At the r²SCAN ΔSCF level, the O atom (of those within 4 Å) whose 1s level changes most at an O vacancy (charge +2) in a-InGaZnO4 (cooling rate 270 K/ps) (remark: not checked against measurements; a learned potential made the glass; some sites aren't minima in HSE06; some sites include a lasting rearrangement of the glass) shows an O 1s binding energy shift scatter (1σ, 32 sites) of 0.56 eV.